Simulation summary

Cs2NbI2Cl4 (space group I4/mmm) by r2SCAN+rVV10 shifted to the HSE06 gap -> long-wavelength refractive index 2.00, high-frequency dielectric constant ε∞ 4.02, real refractive index (589 nm) 1.86, Δn(λ → ∞) 0.145, birefringence at 589 nm 0.084, direct absorption onset at α = 1 μm⁻¹ 1.64 eV
orthorhombic Au2YLa3 (space group Pmc21) by DFT-r2SCAN -> unscreened Drude plasma energy 2.58 eV, lowest principal unscreened plasma frequency 1.93 eV, lowest plasmon energy ħω_pl 11.23 eV, localized surface plasmon resonance quality factor −ε1/ε2 at 633 nm 0.32, solar absorptivity of the opaque material 40 %, visible light transmittance of a 10 nm film 25 %
tetragonal Ga3MgLa (space group I-4m2) by DFT-r2SCAN -> reflectance dip wavelength 700 nm, reflectivity at the dip wavelength 55 %
tetragonal AuCr2V3 (space group P4/mmm) by DFT-r2SCAN -> real dielectric function ε1(633 nm) 9.1, imaginary part of the relative permittivity at 633 nm 26
hexagonal Sn3Rh2 (space group P63/mmc) by DFT-r2SCAN -> reflectance dip wavelength 620 nm, reflectivity at the dip wavelength 46 %
orthorhombic CuTl2LiS2 (space group Ibam) by r2SCAN+rVV10 -> mean Li Bader volume 3.2 Å³, mean Tl Bader volume 28.9 Å³, mean Cu Bader volume 12.7 Å³, mean S Bader volume 25.5 Å³
monoclinic Pd4GeSi3 (space group Pm) by DFT-r2SCAN -> avg. Bader charge (Pd) -0.55 e, avg. Bader charge (Ge) 0.34 e, avg. Bader charge (Si) 0.62 e
C16H12O5 (space group P-1) by r2SCAN+rVV10 -> mh at 5° to [100] 1.5 m_e, hole mass along an axis tilted 20° from [11−1] 13 m_e, hole mass along an axis tilted 16° from [111] 44 m_e
cubic VCdRb2Cl6 (space group Fm-3m) by r2SCAN+U+rVV10 shifted to the HSE06 gap -> long-wavelength refractive index 1.75, high-frequency dielectric constant ε∞ 3.06, real refractive index (589 nm) 1.77, constringence 40, direct absorption onset at α = 1 μm⁻¹ 5.42 eV, theoretical E_onset − Eg 2.48 eV
hexagonal Sr5O14P3 (space group P63/m) by DFT-r2SCAN -> electronic density of states at the Fermi level N(EF) 0.065 per eV per atom
rhombohedral VUBa2O6 (space group R-3m) by DFT-HSE06 -> maximum magnitude of the atomic-sphere moment μ(V) 1.53 μ_B, maximum magnitude of the atomic-sphere moment μ(U) 0.90 μ_B
orthorhombic InRu2Y2 (space group Immm) by DFT-r2SCAN -> distance between nearest ruthenium atoms 2.42 Å, Ru–In nearest-neighbor distance 2.78 Å, Y–Ru nearest-neighbor distance 2.96 Å
trigonal Mo3SeBr7 (space group P3m1) by r2SCAN+U+rVV10 shifted to the HSE06 gap -> long-wavelength refractive index 2.25, high-frequency dielectric constant ε∞ 5.08, real refractive index (589 nm) 2.40, Δn(λ → ∞) 0.109, birefringence at 589 nm 0.135, direct absorption onset at α = 1 μm⁻¹ 2.73 eV
monoclinic GaAgBa2 (space group P21/m) by DFT-r2SCAN -> reflectance dip wavelength 420 nm, reflectivity at the dip wavelength 36 %
rhombohedral OsCs4O6 (space group R-3c) by r2SCAN with spin–orbit coupling -> spin splitting ΔEVB 0.00 meV, linear-in-k valence-band spin-splitting parameter 0.00 eV Å, conduction-electron spin splitting 0.00 meV, CB spin-splitting coefficient α 0.00 eV Å
CsTi2Cl7 (space group P21/m) by r2SCAN+U+rVV10 -> antiferromagnetic transition temperature 3.2 K, TMF 56 K, asymptotic Curie temperature -45 K, bandwidth of the spin-wave dispersion 18 meV, max. magnon speed 7.2 km/s, magnon velocity (minimum) 0.76 km/s
TaAlB4 (space group Immm) by DFT-r2SCAN -> lightness (L*) 74, CIELAB red-green coordinate a* 2, b* value 3, CIELAB chroma C* 4
orthorhombic SmPS (space group Pnma) by DFT-r2SCAN -> ratio of bulk modulus to shear modulus 1.58, longitudinal elastic wave velocity (vl) 5.25 km/s, transverse speed of sound 3.08 km/s, mean sound velocity vm 3.41 km/s, Debye temperature TD 367 K, minimum lattice thermal conductivity 0.83 W/mK
rhombohedral InCo4Ti3 (space group R-3m) by DFT-r2SCAN -> optical absorption per unit volume of a small spherical particle in water between 400 and 700 nm 8.1 μm²/μm³, optical absorption per unit volume of a small spherical particle in water between 700 and 1350 nm 3.2 μm²/μm³
orthorhombic silicon(IV) sulfide (SiS2) (space group I212121) by r2SCAN shifted to the HSE06 gap -> real part of the refractive index for E ∥ a at 589 nm 2.42, b-axis refractive index at 589 nm 2.34, real part of the refractive index for E ∥ c at 589 nm 2.34
monoclinic C13H13BrO3 (space group Cc) by r2SCAN+rVV10 -> C 2p orbital occupancy per atom 2.8, VBM-referenced center of mass of the occupied C 2p partial DOS -4.88 eV, H 1s orbital occupancy per atom 0.7, VBM-referenced center of mass of the occupied H 1s partial DOS -5.56 eV, O 2p orbital occupancy per atom 4.4, VBM-referenced center of mass of the occupied O 2p partial DOS -3.87 eV
C2H10BGa (space group P212121) by r2SCAN+rVV10 -> average electron effective mass 4.20 m_e
Sr2AgSi3 (space group Fmmm) by DFT-r2SCAN -> ε2 at 0.5 eV excluding the intraband (Drude) term 8.6, ε2 at 0.75 eV excluding the intraband (Drude) term 13, ε2 at 1 eV excluding the intraband (Drude) term 20, ε2 at 1.25 eV excluding the intraband (Drude) term 11, ε2 at 1.5 eV excluding the intraband (Drude) term 8.5, ε2 at 2 eV excluding the intraband (Drude) term 11
monoclinic AlLi5S4 (space group P21/m) by DFT-r2SCAN -> effective electron mass in the b direction 0.35 m_e, effective electron mass along c* 0.41 m_e, a-axis electron effective mass 1.7 m_e
tetragonal W2AmNaO8 (space group I-4) by DFT-r2SCAN -> mean Na Bader volume 8.2 Å³, mean Am Bader volume 16.9 Å³, mean W Bader volume 10.0 Å³, mean O Bader volume 14.2 Å³
monoclinic PuCu2Rb2S4 (space group C2/m) by DFT-HSE06 -> theoretical VBM–CBM gap 1.0 eV
BaLaON (space group Pca21) by DFT-r2SCAN -> shear modulus G 14.8 GPa, elastic modulus 41.3 GPa, ν 0.39, ρ 5.43 g cm⁻³, bulk modulus −V(∂P/∂V) 57.7 GPa, universal elastic anisotropy index 3.4
Ba2CoO4 (space group Pnma) by r2SCAN+U -> pressure coefficient of the band gap dE_g/dP -11.2 meV/GPa, theoretical volume deformation potential of the band gap aV 0.73 eV, theoretical V(∂Eg^dir/∂V) 0.69 eV, log-log slope of magnetic moment versus volume 0.06, bulk modulus −V(∂P/∂V) 65.0 GPa
KTlPaCl6 (space group P-31c) by r2SCAN+rVV10 shifted to the HSE06 gap -> refractive index perpendicular to the c axis at 589 nm 1.71, real part of the refractive index for E ∥ c at 589 nm 1.68
tetragonal NbRh2Ge (space group I4/mmm) by DFT-r2SCAN -> Ge 4p orbital occupancy per atom 2.9, occupied Ge 4p band center relative to the Fermi level -4.40 eV
tetragonal ThGeS (space group I4/mmm) by DFT-r2SCAN -> unscreened Drude plasma energy 4.44 eV, lowest principal unscreened plasma frequency 1.24 eV, lowest plasmon energy ħω_pl 17.48 eV, solar absorptivity of the opaque material 52 %, visible light transmittance of a 10 nm film 40 %, spectral width of the indefinite-permittivity range 0.81 eV
HfVCl6 (space group P-31c) by r2SCAN+U+rVV10 -> magnitude of the spin contribution to the vanadium magnetic moment in the presence of SOC 2.46 μ_B